| formula | system | theory | remark | quadrupole coupling C_Q of ¹⁷O [MHz] |
|---|---|---|---|---|
| low-density amorphous InGaZnO4 (5.53 g/cm³) | O atom (bonded to 4 In; 2.54 Å from the defect) at an O vacancy (charge 0; the missing O was bonded to 2 In and 2 Ga; nearest metals Ga at 1.8 Å, In at 1.9 Å, Ga at 2.4 Å, In at 2.6 Å and Ga at 3.4 Å) | HSE06 on r²SCAN geometries | such values missed their lab check; a learned potential made the glass | -1.94 |
| amorphous oxide of Ga and Zn in the atomic ratio 1:2 | O atom (bonded to 1 Ga and 3 Zn at 1.87 to 2.14 Å), quenched structure 5, no defects | r²SCAN with semicore states | such values missed their lab check; a learned potential made the glass | 2.34 |